Computed values

* AsLi2NaO4(110) slab (space group Pmn2_1), 8.4 Å film: HSE mean distance to the nearest neighbour 1.809 Å, distance between the film's outermost nuclei 7.892 Å, shortest distance between two atoms 1.675 Å
* tetragonal Zn$_{3}$BeTe$_{4}$(100) surface (space group I$\bar{4}$2m), 11.9-Å-thick slab: r²SCAN ionization energy 5.7 eV
* hexagonal Ga$_{4}$Zr$_{5}$ (space group P6$_{3}$/mcm), Ta incorporated on the Zr sublattice (14-fold site), 1/20 substitution: GGA-PBEsol substitution energy 0.5 eV
* AuCu5Sn4Bi2 (space group P3m1), Sb substituting for Bi (next to 6 Cu), 1 in 6: GGA-PBEsol substitution energy -0.3 eV
* tetragonal CuHfSi$_{2}$(100) surface (space group P4/nmm), 3.7-Å-thick slab: GGA-PBEsol work function 4.0 eV
* rhombohedral Ag$_{6}$Au$_{7}$ (space group R$\bar{3}$m): EAM (force field) (remark: without LO-TO splitting) top optical phonon 180 cm-1
* orthorhombic Ta$_{2}$TiZrSi$_{8}$ (space group Pmm2), Hf incorporated on the Ta sublattice (site 2 of 2), 1/8 substitution: HISS density of states within about 0.4 eV of the Fermi level 0.299 states/eV per atom
* ordered Hf$_{0.75}$Ti$_{0.25}$Se$_{2}$, neutral Se vacancy (site 4 of 4) in a sheet, 36 atoms per supercell: r²SCAN work function 4.9 eV
* tetragonal RhRu$_{4}$Sc$_{5}$(110) surface (space group P4/mmm), 4.5-Å-thick slab: GGA-PBEsol surface energy 1.9 J/m2
* tetragonal Zn$_{2}$CdSSe$_{2}$(100) surface (space group I$\bar{4}$m2), 4.0-Å-thick slab: HSE electron affinity 3.1 eV
* orthorhombic CuPt$_{2}$Co$_{2}$(110) surface (space group Imm2), 8.5-Å-thick slab: GGA-PBEsol work function 5.3 eV
* trigonal Ge$_{3}$N$_{4}$ (space group P31c): DD-RSH-CAM calculated widest gap near the Fermi level 4.686 eV, calculated gap between filled and empty levels 4.686 eV
* tetragonal Hf$_{3}$Sr$_{3}$HO$_{8}$ (space group I4), dopants far apart: r2SCAN+rVV10 (remark: doubtful: the moment doesn't fit the electron count, so bands are partly filled on this k-mesh) net spin moment of the cell 1.258 μB, largest spin moment on one atom 0.102 μB
* AcAlS3 (space group C2/m), Cl substituting for S (next to 2 Al), 1 in 18: HSE (remark: doubtful: it includes the strain energy of another functional's geometry) substitution energy 1.5 eV
* tetragonal In$_{3}$AuPd$_{4}$ (space group P4/mmm): GGA-PBEsol density of states within about 0.4 eV of the Fermi level 0.353 states/eV per atom
* PdZnIn4 (space group P4/mmm), (101) surface, 11.1 Å film: HSE work function 4.1 eV
* orthorhombic PdTa$_{5}$(010) surface (space group Cmmm), 20.2-Å-thick slab: BEEF-vdW work function 4.9 eV
* hexagonal LaFI$_{2}$ (space group P6$_{3}$/mmc), 2D sheet, number of layers: 2: rVV10 electron affinity 3.9 eV
* monoclinic HgNa$_{2}$F$_{4}$(010) surface (space group C2/m), 5.1-Å-thick slab: GGA-PBEsol electron affinity 3.8 eV
* ZnMn3O7 (space group R-3), Ag substituting for Zn, 1 in 4: r²SCAN (remark: not the ground state) substitution energy 4.0 eV
* Mg2Cd3ZnS6 (space group P3m1), In substituting for Cd (site 1 of 3), 1 in 12: r2SCAN+rVV10 substitution energy 1.2 eV
* rhombohedral Ni$_{3}$CoFe(11$\bar{2}$0) surface (space group R3m), 7.4-Å-thick slab: r²SCAN net moment 1.4 μB/atom
* CuAuRb$_{2}$Te$_{2}$, film with its surfaces parallel to the (100) planes, about 8 Å thick, orientation given in the ordered crystal's axes, with potassium in place of the outermost rubidium: r²SCAN (remark: doubtful) share of 589 nm light that the free film absorbs 4.798 %
* monoclinic Al$_{2}$Ga$_{3}$InN$_{6}$(100) surface (space group C2), 4.8-Å-thick slab: r²SCAN calculated smallest direct gap 1.611 eV
* tetragonal Hg$_{4}$CdSe$_{2}$Te$_{3}$ (space group I$\bar{4}$m2): MACE-MPA-0 (machine-learned potential) bulk modulus 37 GPa
* tetragonal AuCuRb$_{2}$Cl$_{2}$Br$_{4}$(100) surface (space group I4/mmm), 11.1-Å-thick slab: HSE (remark: doubtful: it includes the strain energy of another functional's geometry) surface energy 0.1 J/m2
* ScPt2Zn (space group I4/mmm), neutral Sc vacancy, 32-atom cell, from the pure elements: HSE (remark: doubtful: it includes the strain energy of another functional's geometry) defect formation energy 3.7 eV
* tetragonal Mo$_{5}$Ta$_{3}$ (space group I4/mmm): SevenNet-0 (machine-learned potential) elastic constant C44 31.97 GPa, Poisson's ratio (Hill average) 0.422, longitudinal speed of sound in a polycrystal 4.654 km/s, transverse speed of sound in a polycrystal 1.710 km/s, elastic Debye temperature 226.1 K
* tetragonal PtEuGe$_{3}$ (space group I4mm): GGA-PBEsol largest spin moment on one atom 6.758 μB
* cubic MoW$_{2}$Ta (space group Fm$\bar{3}$m): AM05 density of states within about 0.2 eV of the Fermi level 0.406 states/eV per atom, mean Fermi velocity 8.030 10⁵ m/s
* tetragonal Al$_{4}$Mo$_{3}$Nb (space group I4mm): HSE volume 16 Å³/atom
* orthorhombic Ni$_{5}$Pt$_{6}$Si(010) surface (space group Cmmm), 5.8-Å-thick slab: GGA-PBEsol surface energy 2.4 J/m2